Within PET-OMat-S (machine-learned potential), WMo2C3 in Cm is found to have a bulk modulus K of 355 GPa.
the ordered W0.5Mo0.5N(11-20) surface in P-6m2 (film thickness 5.7 Å) was studied in r²SCAN+rVV10 (remark: doubtful: it includes the strain energy of another functional's geometry), where its surface energy σ equals 2.32 J/m2.